Computed values

compound & symmetry & system & method & remark & result \\
\hline
La2Lu2N3F3 & Pm & +1% biaxial strain in the (001) plane & DFT (r2SCAN) & doubtful & directionally averaged hole effective mass (harmonic mean) 1.171 m0 \\
Al4Se3S & P3m1 & - & PBE+D3(BJ) & - & directionally averaged hole effective mass (harmonic mean) 0.467 m0; VRH shear modulus G 18.76 GPa; modulus of elasticity (Hill average) 46.95 GPa; C11 96.69 GPa; C12 25.67 GPa \\
BaSr2MgGe2O8 & P-3m1 & -1.5% biaxial strain in the (0001) plane & PBE+D3(BJ) & doubtful & directionally averaged hole effective mass (harmonic mean) 1.597 m0 \\
trigonal ordered Mg$_{0.5}$Cd$_{0.5}$Te & P3m1, #156 & -0.75% biaxial strain in the (0001) plane & WC & - & directionally averaged hole effective mass (harmonic mean) 0.281 m0 \\
monoclinic RbNaH$_2$O$_2$ & Pm, #6 & - & mBJ & doubtful & directionally averaged hole effective mass (harmonic mean) 3.073 m0 \\
InSe & - & sheet, +2.4% uniaxial strain in its plane, at right angles to a shortest lattice vector, other dimensions held & DFT-PBEsol & doubtful & directionally averaged hole effective mass (harmonic mean) 3.124 m0 \\
HgZnS2 & P3m1 & - & DFT-PBEsol & - & directionally averaged hole effective mass (harmonic mean) 0.172 m0; VRH shear modulus G 22.30 GPa; modulus of elasticity (Hill average) 60.16 GPa; C11 90.60 GPa; C12 50.19 GPa \\
monoclinic KNaH$_2$Te$_2$ & Pm, #6 & +2.4% uniaxial strain along [010] & DFT-PBE & - & directionally averaged hole effective mass (harmonic mean) 0.646 m0; strain energy E$_s$ -0.095 meV atom⁻¹; uniaxial stress (tension positive) 0.011 GPa \\
trigonal ordered Mg$_{0.5}$Zn$_{0.5}$O & P3m1, #156 & -1% biaxial strain in the (10-10) plane & DFT-PBEsol & - & directionally averaged hole effective mass (harmonic mean) 1.237 m0; strain energy E$_s$ 2.026 meV atom⁻¹; ⟨σ$_∥$⟩ (tension positive) -3.488 GPa \\
InAlO3 & C2/m & at 2 GPa & DFT-PBE & doubtful & directionally averaged hole effective mass (harmonic mean) 4.956 m0 \\
orthorhombic tantala & Pmmn, #59 & -1.5% biaxial strain in the (100) plane & DFT-PBE & - & directionally averaged hole effective mass (harmonic mean) 2.224 m0; strain energy E$_s$ 7.183 meV atom⁻¹; ⟨σ$_∥$⟩ (tension positive) -5.697 GPa \\
Ba2CoSe2O6Cl2 & Pnnm & - & DFT-PBEsol & doubtful & directionally averaged hole effective mass (harmonic mean) 6.500 m0 \\